Calculated properties

r2SCAN+rVV10 predicts that C₂H₂ adsorbed on Ru(0001) precovered with 1 ML H in fcc hollows (molecular adsorption, coverage 0.99 nm⁻²) (remark: at best metastable, as a reacted form is lower in r2SCAN+rVV10; a bond of the surface opens) has a shortest bond from adsorbate C to surface Ru of 2.04 Å, a shortest bond from adsorbate C to surface H of 1.11 Å, a largest adsorption-induced change in C-C bond length of 0.190 Å and a largest change in C-H bond length on adsorption of 0.026 Å.